{"compound": "wurtzite Al0.67Sc0.33N(0001) film sandwiched between two W(110) electrodes under short-circuit boundary conditions", "system": "6 cation planes thick, ordered alloy with zigzag chains of the rarer cation, bcc W strained to fit the film, abrupt single-domain model, at the interface that the polarization points away from", "method": "r2SCAN+rVV10", "remark": "not checked against measurements", "density of atomic contacts across the interface between film-side Sc and electrode-side W [per nm²]": 15.7, "minimum Sc(film)–W(electrode) interatomic distance d_min [Å]": 2.71, "mean separation of film Sc and electrode W atoms in contact across the interface [Å]": 3.31}